First-principles data

The (110) surface of Tl2GeS3 (P-1) was studied in r²SCAN, where its surface formation energy equals 0.13 J/m2.
Within Boltzmann equation in r²SCAN+U, Ca2CuO3 (Immm) is found to have a κC/(κP + κC) at room temperature (r2SCAN+U phonon BTE) of 3.74 % and a mean relative phonon linewidth at room temperature (BTE, r2SCAN+U) of 2.08 %.
Within r²SCAN, ThLi₂Cl₆ (P-31m, #162) is found to have a mean atomic volume of 24.3 Å3/atom.
Ca2PrSi4 (Immm) was studied in r²SCAN, where its bulk modulus B equals 70 GPa.
Within r²SCAN, Ca2LaRuO6 (Pc) is found to have a ΔEf of -2.73 eV per atom.
Within derived from AMSET without the carriers' screening of phonons (r²SCAN's bands fitted to HSE06's, with spin-orbit coupling), and from the phonons' Boltzmann equation (r²SCAN), GaBa₂GeP (P2₁/m, #11) is found to have a figure of merit zT at 600 K and optimal electron doping, with κl scaled from its 300 K value of 0.78.
The (01-11) surface of ScPt2In2 (P-3m1) was studied in r²SCAN+rVV10, where its electron work function equals 4.24 eV.
CaLaCrVO6 (Pc) was studied in r²SCAN+U, where its wavenumber of the lowest optical phonon at the Γ point equals 93 cm⁻¹.